According to r2SCAN, FeGa (R-3m, no. 166) has a formation enthalpy of -0.10 eV atom⁻¹.